Computed values

1. orthorhombic Ta-Ga-Al-Sn compound Ta5GaAlSn (Fmmm): r2SCAN meta-GGA absolute value of the nuclear quadrupole coupling constant of aluminum 1.83 MHz, maximum aluminum nuclear quadrupole resonance (NQR) frequency 0.499 MHz, zz component of the Sn electric-field-gradient tensor in its principal axis system 9.80 ×10²¹ V/m², EFG asymmetry (Sn) 0.44
2. tetragonal Ca-Pd-In-Ga compound Ca2Pd3InGa4 (P-4m2): r2SCAN meta-GGA absolute value of the nuclear quadrupole coupling constant of indium 59.4 MHz, maximum indium nuclear quadrupole resonance (NQR) frequency 9.90 MHz